Calculated properties

* Cu2InAlO4 (P2/m): GW (G0W0@PBE) computed band-gap energy 2.3 eV
* Cd$_{2}$SSe (#156), at 2 GPa: PBE+D4 computed band-gap energy 0.8 eV
* CMoNZr (#156), under uniaxial strain of +3% in the [0001] direction: r²SCAN+rVV10 computed band-gap energy 0.0 eV
* NbO$_{4}$Rh (#109): HSE06@PBE computed band-gap energy 2.6 eV
* CGe$_{2}$HfSi$_{2}$ (#8): PBE computed band-gap energy 0.0 eV
* Na3AlP2 (C2/c), -3% biaxial strain in the (001) plane: HSE06@PBE computed band-gap energy 2.3 eV
* PtSe (P42/m): HSE03 computed band-gap energy 0.8 eV
* Nb$_{2}$O$_{6}$PbSr (#123): WC computed band-gap energy 0.0 eV